{"formula": "amorphous In-Ga-Zn oxide (In:Ga:Zn = 2:3:1)", "case": "O atom (bonded to 1 In, 1 Ga and 1 Zn; 3.63 Å from the defect) at an O vacancy with one H 2.5 Å away (charge -1; as H on metal; the missing O was bonded to 2 Ga and 1 Zn; the metals nearest to the vacant site are Ga at 1.4 Å, Zn at 1.6 Å, Ga at 2.9 Å, Ga at 3.4 Å and Zn at 3.4 Å)", "xc": "r2SCAN", "remark": "not checked against measurements; a learned potential made the glass; metals trap two of the electrons, and in HSE06 such forms are almost never as stable as charge +1; without the cell's charged background, about 0.2 eV higher per unit of positive charge; with the core hole its sign may differ", "initial-state O 1s core-level shift (CLS) from the mean O binding energy in the defect-free film [eV]": -0.27, "initial-state chemical shift of the O 1s XPS binding energy from the same atom's defect-free value [eV]": 0.04}
{"formula": "amorphous InZnO_x (In/Zn = 1/5)", "case": "O atom (bonded to 1 In and 3 Zn; 3.71 Å from the defect) at interstitial H (charge +1; as a hydroxyl; nearest metals Zn at 2.2 Å, Zn at 2.4 Å, Zn at 2.4 Å, Zn at 2.7 Å and In at 2.7 Å)", "xc": "r2SCAN", "remark": "not checked against measurements; a learned potential made the glass; includes a lasting rearrangement of the glass; without the cell's charged background, about 0.2 eV higher per unit of positive charge; with the core hole its sign may differ", "initial-state O 1s core-level shift (CLS) from the mean O binding energy in the defect-free film [eV]": 0.18, "initial-state chemical shift of the O 1s XPS binding energy from the same atom's defect-free value [eV]": 0.14}
{"formula": "amorphous InGaO_x (In/Ga = 2/1)", "case": "O atom (bonded to 3 In and 1 Ga; 3.19 Å from the defect) at interstitial H (charge +1; as a hydroxyl; nearest metals In at 2.5 Å, In at 2.6 Å, In at 2.7 Å, In at 2.7 Å and Ga at 3.2 Å)", "xc": "r2SCAN", "remark": "not checked against measurements; a learned potential made the glass; without the cell's charged background, about 0.2 eV higher per unit of positive charge; with the core hole its sign may differ", "initial-state O 1s core-level shift (CLS) from the mean O binding energy in the defect-free film [eV]": -0.06, "initial-state chemical shift of the O 1s XPS binding energy from the same atom's defect-free value [eV]": -0.09}
{"formula": "amorphous In-Zn oxide (In:Zn = 5:1)", "case": "O atom (bonded to 3 In; 3.49 Å from the defect) at interstitial H (charge -1; as H on metal; nearest metals In at 1.9 Å, In at 1.9 Å, In at 2.3 Å, In at 3.0 Å and Zn at 3.6 Å)", "xc": "r2SCAN", "remark": "not checked against measurements; a learned potential made the glass; usually not the lowest form at this charge; without the cell's charged background, about 0.2 eV higher per unit of positive charge; with the core hole its sign may differ", "initial-state O 1s core-level shift (CLS) from the mean O binding energy in the defect-free film [eV]": -0.17, "initial-state chemical shift of the O 1s XPS binding energy from the same atom's defect-free value [eV]": 0.07}
{"formula": "amorphous In-Zn oxide (In:Zn = 2:1)", "case": "O atom (bonded to 1 In and 2 Zn; 1.71 Å from the defect) at interstitial H (charge +1; as a hydroxyl; nearest metals Zn at 2.5 Å, In at 2.6 Å, In at 2.6 Å, Zn at 2.7 Å and In at 2.8 Å)", "xc": "r2SCAN", "remark": "not checked against measurements; a learned potential made the glass; without the cell's charged background, about 0.2 eV higher per unit of positive charge; with the core hole its sign may differ", "initial-state O 1s core-level shift (CLS) from the mean O binding energy in the defect-free film [eV]": 0.07, "initial-state chemical shift of the O 1s XPS binding energy from the same atom's defect-free value [eV]": 0.34}
{"formula": "amorphous GaZnO_x (Ga/Zn = 5/1)", "case": "O atom (bonded to 2 Ga and 1 Zn; 3.07 Å from the defect) at interstitial H (charge -1; as a hydroxyl; nearest metals Ga at 2.4 Å, Ga at 2.5 Å, Ga at 2.5 Å, Ga at 2.7 Å and Ga at 2.9 Å)", "xc": "r2SCAN", "remark": "not checked against measurements; a learned potential made the glass; metals trap two of the electrons; includes a lasting rearrangement of the glass; without the cell's charged background, about 0.2 eV higher per unit of positive charge; with the core hole its sign may differ", "initial-state O 1s core-level shift (CLS) from the mean O binding energy in the defect-free film [eV]": 0.14, "initial-state chemical shift of the O 1s XPS binding energy from the same atom's defect-free value [eV]": -0.31}
{"formula": "amorphous InGaO_x (In/Ga = 1/5)", "case": "O atom (bonded to 3 Ga; 3.01 Å from the defect) at an O vacancy (charge 0; the missing O was bonded to 3 Ga; nearest metals Ga at 1.7 Å, Ga at 2.2 Å, Ga at 2.2 Å, Ga at 3.4 Å and Ga at 3.5 Å)", "xc": "r2SCAN", "remark": "not checked against measurements; a learned potential made the glass; includes a lasting rearrangement of the glass; with the core hole its sign may differ", "initial-state O 1s core-level shift (CLS) from the mean O binding energy in the defect-free film [eV]": -0.73, "initial-state chemical shift of the O 1s XPS binding energy from the same atom's defect-free value [eV]": 0.02}
{"formula": "a-In–Ga–Zn–O with cation ratio In:Ga:Zn = 1:1:2", "case": "O atom (bonded to 4 Zn; 2.90 Å from the defect) at an O vacancy holding one H (charge -1; as H on metal; the missing O was bonded to 1 In, 1 Ga and 2 Zn; nearest metals In at 2.0 Å, Zn at 2.0 Å, Zn at 2.1 Å, Ga at 2.2 Å and Zn at 3.4 Å)", "xc": "r2SCAN", "remark": "not checked against measurements; a learned potential made the glass; metals trap two of the electrons, and in HSE06 such forms are almost never as stable as charge +1; without the cell's charged background, about 0.2 eV higher per unit of positive charge; with the core hole its sign may differ", "initial-state O 1s core-level shift (CLS) from the mean O binding energy in the defect-free film [eV]": -0.32, "initial-state chemical shift of the O 1s XPS binding energy from the same atom's defect-free value [eV]": 0.06}
{"formula": "a-In–Ga–Zn–O with cation ratio In:Ga:Zn = 5:1:3", "case": "O atom (bonded to 3 In and 1 Ga; 3.96 Å from the defect) at an O vacancy with one H 2.5 Å away (charge -1; as H on metal; the missing O was bonded to 3 In and 1 Zn; the metals nearest to the vacant site are In at 1.6 Å, In at 1.8 Å, Zn at 2.7 Å, In at 2.7 Å and In at 3.3 Å)", "xc": "r2SCAN", "remark": "not checked against measurements; a learned potential made the glass; metals trap two of the electrons, and in HSE06 such forms are almost never as stable as charge +1; without the cell's charged background, about 0.2 eV higher per unit of positive charge; with the core hole its sign may differ", "initial-state O 1s core-level shift (CLS) from the mean O binding energy in the defect-free film [eV]": 0.03, "initial-state chemical shift of the O 1s XPS binding energy from the same atom's defect-free value [eV]": 0.00}
{"formula": "amorphous In-Ga oxide (In:Ga = 1:2)", "case": "O atom (neighbours Ga at 2.04 Å (which has 5 O), In at 2.14 Å (5 O), In at 2.26 Å (6 O), In at 2.26 Å (5 O); 2.24 Å from the defect) at an O vacancy (charge +2; the missing O was bonded to 3 In and 1 Ga; nearest metals In at 2.3 Å, In at 2.3 Å, Ga at 2.5 Å, In at 2.9 Å and Ga at 3.6 Å)", "xc": "r2SCAN", "remark": "not checked against measurements; a learned potential made the glass; includes a lasting rearrangement of the glass; without the cell's charged background, about 0.2 eV higher per unit of positive charge; with the core hole its sign may differ", "initial-state O 1s core-level shift (CLS) from the mean O binding energy in the defect-free film [eV]": 0.88, "initial-state chemical shift of the O 1s XPS binding energy from the same atom's defect-free value [eV]": 0.83}
{"formula": "amorphous GaZnO_x (Ga/Zn = 2/1)", "case": "O atom (bonded to 3 Ga; 2.76 Å from the defect) at an O vacancy (charge 0; the missing O was bonded to 2 Ga and 1 Zn; nearest metals Zn at 1.6 Å, Ga at 1.7 Å, Ga at 2.4 Å, Ga at 3.1 Å and Ga at 3.2 Å)", "xc": "r2SCAN", "remark": "not checked against measurements; a learned potential made the glass; with the core hole its sign may differ", "initial-state O 1s core-level shift (CLS) from the mean O binding energy in the defect-free film [eV]": 0.76, "initial-state chemical shift of the O 1s XPS binding energy from the same atom's defect-free value [eV]": 0.22}
{"formula": "amorphous In-Ga-Zn oxide (In:Ga:Zn = 2:1:2)", "case": "O atom (bonded to 3 In and 1 Zn; 3.46 Å from the defect) at interstitial H (charge -1; as a hydroxyl; nearest metals Zn at 2.4 Å, Zn at 2.5 Å, In at 2.7 Å, In at 2.9 Å and In at 3.0 Å)", "xc": "r2SCAN", "remark": "not checked against measurements; a learned potential made the glass; it may ionize in a larger cell; metals trap two of the electrons, and in HSE06 such forms are almost never as stable as charge +1; includes a lasting rearrangement of the glass; without the cell's charged background, about 0.2 eV higher per unit of positive charge; with the core hole its sign may differ", "initial-state O 1s core-level shift (CLS) from the mean O binding energy in the defect-free film [eV]": -0.20, "initial-state chemical shift of the O 1s XPS binding energy from the same atom's defect-free value [eV]": -0.05}
{"formula": "amorphous In-Ga oxide (In:Ga = 1:1)", "case": "O atom (bonded to 4 In; 3.08 Å from the defect) at interstitial H (charge -1; as a hydroxyl; nearest metals Ga at 2.3 Å, Ga at 2.5 Å, In at 2.5 Å, In at 3.2 Å and In at 3.2 Å)", "xc": "r2SCAN", "remark": "not checked against measurements; a learned potential made the glass; metals trap two of the electrons, and in HSE06 such forms are almost never as stable as charge +1; includes a lasting rearrangement of the glass; without the cell's charged background, about 0.2 eV higher per unit of positive charge; with the core hole its sign may differ", "initial-state O 1s core-level shift (CLS) from the mean O binding energy in the defect-free film [eV]": -0.61, "initial-state chemical shift of the O 1s XPS binding energy from the same atom's defect-free value [eV]": -0.34}
{"formula": "a-In–Ga–Zn–O with cation ratio In:Ga:Zn = 1:2:1", "case": "O atom (bonded to 1 In and 2 Ga; 2.96 Å from the defect) at interstitial H (charge -1; as a hydroxyl; nearest metals In at 2.6 Å, In at 2.6 Å, Ga at 2.7 Å, Ga at 2.8 Å and Ga at 3.0 Å)", "xc": "r2SCAN", "remark": "not checked against measurements; a learned potential made the glass; metals trap two of the electrons, and in HSE06 such forms are almost never as stable as charge +1; includes a lasting rearrangement of the glass; without the cell's charged background, about 0.2 eV higher per unit of positive charge; with the core hole its sign may differ", "initial-state O 1s core-level shift (CLS) from the mean O binding energy in the defect-free film [eV]": 0.49, "initial-state chemical shift of the O 1s XPS binding energy from the same atom's defect-free value [eV]": 0.66}
{"formula": "a-In–Ga–Zn–O with cation ratio In:Ga:Zn = 1:3:2", "case": "O atom (of a hydroxyl; neighbours Ga at 1.88 Å (which has 5 O), Zn at 2.10 Å (5 O); H at 0.971 Å; 0.97 Å from the defect) at an O vacancy holding two H (charge +2; as one H on metal and a hydroxyl; the missing O was bonded to 1 Ga and 3 Zn; nearest metals Zn at 1.8 Å, Zn at 1.9 Å, Ga at 2.2 Å, Zn at 2.9 Å and Ga at 3.3 Å)", "xc": "r2SCAN", "remark": "not checked against measurements; a learned potential made the glass; without the cell's charged background, about 0.2 eV higher per unit of positive charge; with the core hole its sign may differ", "initial-state O 1s core-level shift (CLS) from the mean O binding energy in the defect-free film [eV]": 0.10, "initial-state chemical shift of the O 1s XPS binding energy from the same atom's defect-free value [eV]": 0.70}
{"formula": "amorphous GaZnO_x (Ga/Zn = 1/2)", "case": "O atom (bonded to 1 Ga and 2 Zn; to 1 Ga and 3 Zn without the defect; 3.77 Å from the defect) at an O vacancy with one H 3.8 Å away (charge -1; as H on metal; the missing O was bonded to 2 Ga and 1 Zn; the metals nearest to the vacant site are Zn at 1.7 Å, Ga at 1.8 Å, Zn at 2.1 Å, Zn at 2.4 Å and Zn at 2.8 Å)", "xc": "r2SCAN", "remark": "not checked against measurements; a learned potential made the glass; metals trap two of the electrons, and in HSE06 such forms are almost never as stable as charge +1; without the cell's charged background, about 0.2 eV higher per unit of positive charge; with the core hole its sign may differ", "initial-state O 1s core-level shift (CLS) from the mean O binding energy in the defect-free film [eV]": -0.39, "initial-state chemical shift of the O 1s XPS binding energy from the same atom's defect-free value [eV]": -0.13}
{"formula": "amorphous Ga-Zn oxide (Ga:Zn = 1:1)", "case": "O atom (bonded to 2 Ga and 1 Zn; to 3 Ga and 1 Zn without the defect; 2.84 Å from the defect) at interstitial H (charge -1; as a hydroxyl; nearest metals Ga at 2.5 Å, Zn at 2.6 Å, Zn at 2.7 Å, Ga at 2.7 Å and Ga at 3.6 Å)", "xc": "r2SCAN", "remark": "not checked against measurements; a learned potential made the glass; metals trap two of the electrons; includes a lasting rearrangement of the glass; without the cell's charged background, about 0.2 eV higher per unit of positive charge; with the core hole its sign may differ", "initial-state O 1s core-level shift (CLS) from the mean O binding energy in the defect-free film [eV]": 0.22, "initial-state chemical shift of the O 1s XPS binding energy from the same atom's defect-free value [eV]": 0.37}
{"formula": "low-density non-crystalline InGaZnO4 (mass density 4.75 g/cm³)", "case": "O atom (bonded to 1 In and 2 Zn; 2.04 Å from the defect) at an O vacancy (charge +2; the missing O was bonded to 1 In and 3 Zn; nearest metals Zn at 2.0 Å, Zn at 2.5 Å, In at 2.5 Å, Zn at 2.9 Å and Zn at 3.2 Å)", "xc": "r2SCAN", "remark": "not checked against measurements; a learned potential made the glass; without the cell's charged background, about 0.2 eV higher per unit of positive charge; with the core hole its sign may differ", "initial-state O 1s core-level shift (CLS) from the mean O binding energy in the defect-free film [eV]": 0.13, "initial-state chemical shift of the O 1s XPS binding energy from the same atom's defect-free value [eV]": 0.21}
{"formula": "a-In–Ga–Zn–O with cation ratio In:Ga:Zn = 1:4:1", "case": "O atom (bonded to 2 Ga and 1 Zn; 3.50 Å from the defect) at interstitial H (charge +1; as a hydroxyl; nearest metals Ga at 2.3 Å, In at 2.8 Å, Ga at 3.0 Å, Zn at 3.1 Å and Ga at 3.2 Å)", "xc": "r2SCAN", "remark": "not checked against measurements; a learned potential made the glass; includes a lasting rearrangement of the glass; without the cell's charged background, about 0.2 eV higher per unit of positive charge; with the core hole its sign may differ", "initial-state O 1s core-level shift (CLS) from the mean O binding energy in the defect-free film [eV]": -0.16, "initial-state chemical shift of the O 1s XPS binding energy from the same atom's defect-free value [eV]": -0.24}
{"formula": "amorphous GaZnO_x (Ga/Zn = 1/5)", "case": "O atom (bonded to 2 Ga and 2 Zn; 3.13 Å from the defect) at interstitial H (charge -1; as H on metal; nearest metals Zn at 1.6 Å, Ga at 2.6 Å, Zn at 2.7 Å, Zn at 3.0 Å and Ga at 3.0 Å)", "xc": "r2SCAN", "remark": "not checked against measurements; a learned potential made the glass; usually not the lowest form at this charge; includes a lasting rearrangement of the glass; without the cell's charged background, about 0.2 eV higher per unit of positive charge; with the core hole its sign may differ", "initial-state O 1s core-level shift (CLS) from the mean O binding energy in the defect-free film [eV]": 0.30, "initial-state chemical shift of the O 1s XPS binding energy from the same atom's defect-free value [eV]": 0.02}
{"formula": "a-In–Ga–Zn–O with cation ratio In:Ga:Zn = 2:1:3", "case": "O atom (bonded to 2 In, 1 Ga and 1 Zn; 2.82 Å from the defect) at an O vacancy (charge 0; the missing O was bonded to 3 In; nearest metals In at 1.9 Å, In at 2.0 Å, In at 2.6 Å, Ga at 2.7 Å and Ga at 3.2 Å)", "xc": "r2SCAN", "remark": "not checked against measurements; a learned potential made the glass; with the core hole its sign may differ", "initial-state O 1s core-level shift (CLS) from the mean O binding energy in the defect-free film [eV]": -0.10, "initial-state chemical shift of the O 1s XPS binding energy from the same atom's defect-free value [eV]": 0.14}
{"formula": "a-In–Ga–Zn–O with cation ratio In:Ga:Zn = 5:1:6", "case": "O atom (bonded to 2 In and 2 Zn; 3.07 Å from the defect) at interstitial H (charge +1; as a hydroxyl; nearest metals Zn at 2.4 Å, Ga at 2.6 Å, Zn at 2.6 Å, Zn at 2.7 Å and In at 2.8 Å)", "xc": "r2SCAN", "remark": "not checked against measurements; a learned potential made the glass; without the cell's charged background, about 0.2 eV higher per unit of positive charge; with the core hole its sign may differ", "initial-state O 1s core-level shift (CLS) from the mean O binding energy in the defect-free film [eV]": 0.24, "initial-state chemical shift of the O 1s XPS binding energy from the same atom's defect-free value [eV]": 0.02}
{"formula": "amorphous InZnO_x (In/Zn = 1/2)", "case": "O atom (bonded to 2 In and 2 Zn; 3.37 Å from the defect) at interstitial H (charge +1; as a hydroxyl; nearest metals In at 2.5 Å, In at 2.5 Å, In at 2.6 Å, In at 2.7 Å and In at 3.5 Å)", "xc": "r2SCAN", "remark": "not checked against measurements; a learned potential made the glass; includes a lasting rearrangement of the glass; without the cell's charged background, about 0.2 eV higher per unit of positive charge; with the core hole its sign may differ", "initial-state O 1s core-level shift (CLS) from the mean O binding energy in the defect-free film [eV]": 0.16, "initial-state chemical shift of the O 1s XPS binding energy from the same atom's defect-free value [eV]": 0.30}
{"formula": "a-In–Ga–Zn–O with cation ratio In:Ga:Zn = 3:2:1", "case": "O atom (bonded to 4 In; 3.55 Å from the defect) at an O vacancy holding two H (charge +2; as one H on metal and a hydroxyl; the missing O was bonded to 1 In, 1 Ga and 1 Zn; nearest metals Zn at 1.9 Å, Ga at 1.9 Å, In at 2.3 Å, Ga at 3.3 Å and In at 3.7 Å)", "xc": "r2SCAN", "remark": "not checked against measurements; a learned potential made the glass; without the cell's charged background, about 0.2 eV higher per unit of positive charge; with the core hole its sign may differ", "initial-state O 1s core-level shift (CLS) from the mean O binding energy in the defect-free film [eV]": -0.64, "initial-state chemical shift of the O 1s XPS binding energy from the same atom's defect-free value [eV]": -0.04}
{"formula": "a-In–Ga–Zn–O with cation ratio In:Ga:Zn = 3:1:1", "case": "O atom (bonded to 4 In; 2.93 Å from the defect) at an O vacancy (charge +2; the missing O was bonded to 2 In and 1 Ga; nearest metals Ga at 2.1 Å, In at 2.2 Å, In at 2.3 Å, In at 3.2 Å and Zn at 3.3 Å)", "xc": "r2SCAN", "remark": "not checked against measurements; a learned potential made the glass; includes a lasting rearrangement of the glass; without the cell's charged background, about 0.2 eV higher per unit of positive charge; with the core hole its sign may differ", "initial-state O 1s core-level shift (CLS) from the mean O binding energy in the defect-free film [eV]": 0.20, "initial-state chemical shift of the O 1s XPS binding energy from the same atom's defect-free value [eV]": -0.08}
{"formula": "amorphous In-Ga-Zn oxide (In:Ga:Zn = 4:1:1)", "case": "O atom (bonded to 1 In, 1 Ga and 1 Zn; to 2 In, 1 Ga and 1 Zn without the defect; 2.48 Å from the defect) at an O vacancy holding two H (charge 0; as two H on metals; the missing O was bonded to 4 In; nearest metals In at 2.1 Å, In at 2.2 Å, In at 2.3 Å, In at 2.4 Å and Ga at 3.2 Å)", "xc": "r2SCAN", "remark": "not checked against measurements; a learned potential made the glass; with the core hole its sign may differ", "initial-state O 1s core-level shift (CLS) from the mean O binding energy in the defect-free film [eV]": -0.20, "initial-state chemical shift of the O 1s XPS binding energy from the same atom's defect-free value [eV]": -0.19}
{"formula": "amorphous In-Zn oxide (In:Zn = 1:3)", "case": "O atom (bonded to 2 In and 1 Zn; 2.70 Å from the defect) at an O vacancy holding one H (charge -1; as H on metal; the missing O was bonded to 3 In and 1 Zn; nearest metals In at 1.6 Å, In at 2.0 Å, Zn at 2.3 Å, In at 2.7 Å and In at 3.6 Å)", "xc": "r2SCAN", "remark": "not checked against measurements; a learned potential made the glass; it may ionize in a larger cell; metals trap two of the electrons, and in HSE06 such forms are almost never as stable as charge +1; without the cell's charged background, about 0.2 eV higher per unit of positive charge; with the core hole its sign may differ", "initial-state O 1s core-level shift (CLS) from the mean O binding energy in the defect-free film [eV]": -0.62, "initial-state chemical shift of the O 1s XPS binding energy from the same atom's defect-free value [eV]": -0.17}